DFT results

r2SCAN run on TiWMo2Co12 (P-6m2), Ta substituting for Mo, 1 in 6 finished: substitutional energy = -0.85 eV
mBEEF run on MgGeP2 (I-42d), Au substituting for Mg, 1 in 10 (remark: doubtful: it includes the strain energy of another functional's geometry) finished: substitutional energy = 1.91 eV